DFT results

According to r2SCAN, Fe15Co12Cu2Ga3 (R-3m) has a shear modulus of 74 GPa and an elastic modulus of 196 GPa.
According to r2SCAN, orthorhombic Tm5PdGe2 (Cmcm) has a shear modulus of 45 GPa and an elastic modulus of 114 GPa.
At the r2SCAN level, rhombohedral Zr4CN3 (R-3m) shows a shear modulus of 167 GPa and an elastic modulus of 410 GPa.
At the r2SCAN level, Ce4NiSb4 (I-42m) shows a shear modulus of 35 GPa and an elastic modulus of 86 GPa.
According to r2SCAN+U, triclinic Rb7Mo3O13 (P-1) has a shear modulus of 11 GPa and an elastic modulus of 28 GPa.
According to r2SCAN+rVV10, trigonal CsPa3O2N4 (P-3m1) has a shear modulus of 56 GPa and an elastic modulus of 147 GPa.
At the LDA level, tetragonal Hf18Si19 (P-4m2) shows a shear modulus of 99 GPa and an elastic modulus of 248 GPa.
At the r2SCAN level, tetragonal YAu3 (I4/mmm) shows a shear modulus of 20 GPa and an elastic modulus of 56 GPa.
At the r2SCAN+rVV10 level, monoclinic TiSnMoO7 (P21/c) shows a shear modulus of 48 GPa and an elastic modulus of 123 GPa.
According to PBEsol, orthorhombic CaNiSi (Pnma) has a shear modulus of 43 GPa and an elastic modulus of 111 GPa.
According to r2SCAN+rVV10, tetragonal Li2Co2Ga3 (I4/mmm) has a shear modulus of 41 GPa and an elastic modulus of 97 GPa.
At the r2SCAN+rVV10 level, rhombohedral NaLiSbAsO6 (R3) shows a shear modulus of 45 GPa and an elastic modulus of 112 GPa.
According to r2SCAN+rVV10, monoclinic Tm2OS2 (P21/c) has a shear modulus of 52 GPa and an elastic modulus of 135 GPa.
According to r2SCAN, Be9C3N2 (Immm) has a shear modulus of 133 GPa and an elastic modulus of 325 GPa.
According to r2SCAN, orthorhombic YMoN2 (Pnma) has a shear modulus of 148 GPa and an elastic modulus of 364 GPa.
According to r2SCAN, pyrochlore neodymium hafnium oxide has a shear modulus of 101 GPa and an elastic modulus of 256 GPa.